Compound; Case; Method; Remark; Result
short-circuited TiN(111)/Hf₀.₅Zr₀.₅O₂(001)/TiN(111) capacitor with a polar Pca2_1 film and N-terminated electrodes; 8 cation planes thick, ordered alloy, rock-salt TiN strained to fit the film, abrupt single-domain model, polarization counted from cubic fluorite, with 1/2 O added and 1/2 H added for each outermost cation at its top interface, polarized away from the top interface, planes counted from the interface that the polarization points away from; r2SCAN+rVV10; "not checked against measurements; an electrode reconstructed"; "out-of-plane polar cation-anion offset in cation plane 1 0.16 Å; out-of-plane polar cation-anion offset in cation plane 2 0.36 Å; out-of-plane polar cation-anion offset in cation plane 3 0.32 Å; out-of-plane polar cation-anion offset in cation plane 4 0.33 Å; out-of-plane polar cation-anion offset in cation plane 5 0.34 Å; out-of-plane polar cation-anion offset in cation plane 6 0.36 Å"
ferroelectric orthorhombic (Pca2_1) Hf₀.₅Zr₀.₅O₂(111) sandwiched between short-circuited Pt(111) electrodes; 6 cation planes thick, ordered alloy, fcc Pt strained to fit the film, abrupt single-domain model, polarization counted from cubic fluorite, with 1 O removed for each outermost cation at its top interface, polarized toward the top interface, planes counted from the interface that the polarization points away from; r2SCAN+rVV10; "not checked against measurements; an electrode reconstructed; the film became polar in the plane at an interface"; "out-of-plane polar cation-anion offset in cation plane 1 0.07 Å; out-of-plane polar cation-anion offset in cation plane 2 0.12 Å; out-of-plane polar cation-anion offset in cation plane 3 0.12 Å; out-of-plane polar cation-anion offset in cation plane 4 0.12 Å; out-of-plane polar cation-anion offset in cation plane 5 0.10 Å"
a shorted capacitor of wurtzite Al0.67Sc0.33N (0001) between Mo(110) electrodes; 8 cation planes thick, ordered alloy with zigzag chains of the rarer cation, bcc Mo strained to fit the film, abrupt single-domain model, with Ta in place of the metal of the electrode's first plane at its top interface, polarized toward the top interface, planes counted from the interface that the polarization points away from; r2SCAN+rVV10; not checked against measurements; "out-of-plane polar cation-anion offset in cation plane 1 0.54 Å; out-of-plane polar cation-anion offset in cation plane 2 0.51 Å; out-of-plane polar cation-anion offset in cation plane 3 0.52 Å; out-of-plane polar cation-anion offset in cation plane 4 0.52 Å; out-of-plane polar cation-anion offset in cation plane 5 0.52 Å; out-of-plane polar cation-anion offset in cation plane 6 0.52 Å"
Al(001)/PbTiO₃(001)/SrRuO₃(001) capacitor, listed top to bottom, with SrO-ended SrRuO₃ and tetragonal P4mm PbTiO₃, in short circuit; thickness 17 cation planes, TiO₂ ending, SrRuO₃ (cubic perovskite) and Al (fcc) strained to fit the film, abrupt monodomain, downward polarization, plane 1 at the top interface; r2SCAN+rVV10; "not checked against measurements; an electrode reconstructed"; "out-of-plane polar cation-anion offset in cation plane 1 0.45 Å; out-of-plane polar cation-anion offset in cation plane 2 0.53 Å; out-of-plane polar cation-anion offset in cation plane 3 0.37 Å; out-of-plane polar cation-anion offset in cation plane 4 0.50 Å; out-of-plane polar cation-anion offset in cation plane 5 0.35 Å; out-of-plane polar cation-anion offset in cation plane 6 0.48 Å"